Computed values

1. Hf4W2Al3C3 (C2/c): r2SCAN average partial charge on hafnium by Bader partitioning 1.56 e, average partial charge on tungsten by Bader partitioning 0.14 e, average partial charge on aluminum by Bader partitioning -0.23 e, average partial charge on carbon by Bader partitioning -1.95 e
2. triclinic Cu13Ge2 (P-1): r2SCAN average partial charge on copper by Bader partitioning 0.01 e, average partial charge on germanium by Bader partitioning -0.07 e